CH3OH* dissociating to CH3* + OH* on Ir(111) carrying 1.9 preadsorbed (Cp) per square nanometre, A = 1.61 nm² by rev-vdW-DF2 (remark: the layer has a lower arrangement that the search missed) -> C-O distance in the transition state (breaking bond) 2.11 Å, magnitude of the transition state's imaginary frequency (rigid slab) 532 cm-1, net Bader charge on the adsorbate in the transition state -0.27 e, zero-point correction to the forward barrier -0.10 eV